| Compound | Symmetry | System | Method | Remark | Result | experiment |
|---|---|---|---|---|---|---|
| hcp Ag | P63/mmc | (0001) surface, 7.2 Å film | DFT (r2SCAN) | - | E_vac − E_F 4.6 eV | Ag (phase not stated): work function = 4.3 eV (vacuum work function) |
| (100) zirconium oxide surface | #137 | film 10.8 angstroms in thickness | HSE06@PBE | - | ionisation energy 7.0 eV | - |
| magnesium vanadium bromide Mg2VBr6 | #162 | - | DFT (PBE) | doubtful: it includes the strain energy of another functional's geometry | formation energy -1.3 eV atom⁻¹ | - |
| scandium indium gallium nitride ScInGaN3 | #156 | Al atom occupying a Ga lattice site, site fraction 1/4 | hybrid DFT (HSE06) | - | calculated largest energy gap near the Fermi level 2.943 eV; calculated HOMO-LUMO gap 2.943 eV | - |
| Pd2Si | P-62m | - | DFT (PBE) | - | a 6.535 angstrom; cell parameter along the c axis 3.516 angstrom; ρ_calc 9.229 g cm⁻³; average nearest-neighbor distance 2.485 angstrom; mean bond length at the Si site for 9-fold coordination 2.562 angstrom | a = 6.493 Å (Fe2P type), density = 9.46 g/cm³ (hexagonal, large cell) |
| Co-Cu compound CoCu2 | - | thin film exposing the (0001) face, t_film ≈ 13 Å, surface ∥ parent {111}_cubic, outermost Cu → Ag | DFT (PBE) | - | magnetic moment per atom 0.6 μ_B/atom | - |
| Al-Ir compound Al3Ir | #194 | - | DFT (PBEsol) | - | DOS within ~0.4 eV of E_F 0.290 states/eV per atom | - |
| (010) tantalum(V) oxide surface | #65 | film 19.7 angstroms in thickness | DFT (PBEsol) | - | ionisation energy 5.7 eV | - |
| CrB-type calcium monosilicide | - | Sb atom occupying a Si lattice site, 25% Sb substitution | r2SCAN+D3(BJ) | doubtful: the average over energy may be far from the value at the Fermi level itself, and can even change the other way | DOS within ~0.4 eV of E_F 0.416 states/eV per atom | - |
| Co-Cu-Al compound Co2CuAl | #15 | - | MACE-MPA-0 (machine-learned potential) | - | atomic volume 12 A^3/atom | - |
| tantalum vanadium carbide TaVC | #156 | - | MACE-MPA-0 (machine-learned potential) | - | atomic volume 13 A^3/atom | - |
| Ti2InC | P63/mmc | neutral C vacancy, 32-atom cell | DFT (PBE) | - | DOS within ~0.4 eV of E_F 0.468 states/eV per atom | - |